Computed values

- otherwise hydrogen-terminated Si(110) surface, band of the rock of GeH3 bonded to Ge (2 modes per cell) at the reacting site before the step GeH3* → GeH* + H2(g) (at two bonded surface atoms (Ge-GeH3 and Ge-H)), 1.3 nm² cell: r²SCAN+rVV10 (remark: not checked against measurements; this method's intensities are noisy on Si and Ge, and weak ones by twofold or more) infrared intensity I⊥ (per cell, field perpendicular to the surface plane) 1.5 km/mol
- amorphous SiO2 with 4.1 OH/nm², band of the Si-O stretch of OH bonded to Si (mixed with the motion of the slab's own bonds; the lower in wavenumber of 2 such; one mode per cell) at the reacting site before the step O-H* + Si2Cl6 → O-Si(SiCl3)Cl2* + HCl (SiCl3 = trichlorosilyl), 1.5 nm² cell: rev-vdW-DF2 (remark: not checked against measurements; one small patch, and a learned potential made the glass; less sure, as it couples to atoms that were held) infrared intensity I⊥ (per cell, field perpendicular to the surface plane) 1.5 km/mol